| Formula | Symmetry | Theory | Remark | Result |
|---|---|---|---|---|
| NaInPbO4 | I-4, tetragonal | DFT (PBEsol) | - | Debye characteristic temperature from elastic data 164.0 K |
| Mg2AlBiO6 | R3, rhombohedral | M11-L | doubtful | directionally averaged hole effective mass (harmonic mean) 2.677 m₀ |